According to AM05, Cs2InSb in P21/m (+0.5% uniaxial strain along [010]) has a theoretical VBM–CBM gap of 0.34 eV.

At the OFR2 level, tetragonal BaLuMn2O6 in P4/mmm shows a theoretical VBM–CBM gap of 0.00 eV.

According to BEEF-vdW, monoclinic Pt2PdNi4 in C2/m (FM) has a theoretical VBM–CBM gap of 0.00 eV.

According to TM, orthorhombic RuPd3Ir2Si3 in Imm2 has a theoretical VBM–CBM gap of 0.00 eV.